Computed values

## MnAu2Ag6 in C2/m
GGA-PBEsol results
remark: doubtful
spin polarisation near the Fermi level: -20.06 %

## Sc2CoAl3 in P63/mmc, neutral Co-on-Sc antisite, 36-atom cell
r2SCAN+rVV10 results
spin polarisation near the Fermi level: -9.86 %
largest spin moment on one atom: 1.819 μB